Simulation summary

| formula | symmetry | method | result |
|---|---|---|---|
| SrBiF5 | C2/c | r²SCAN | occupation n_6s per Bi atom 1.9; occupied Bi 6s band center relative to the valence band maximum -7.12 eV; occupation n_6p per Bi atom 0.9; occupied Bi 6p band center relative to the valence band maximum -4.24 eV; occupation n_2p per F atom 5.7; occupied F 2p band center relative to the valence band maximum -2.77 eV |
| Sn3Te2S | #71 | r2SCAN+rVV10 | optical dielectric constant (real part, 633 nm) -1.1; imaginary part of the relative permittivity at 633 nm 51 |
| Zr3NbO | #221 | r²SCAN | formation energy -1.12 eV/atom |
| Bi2FeTiO6 | P21/c | HSE | calculated bandgap 2.33 eV |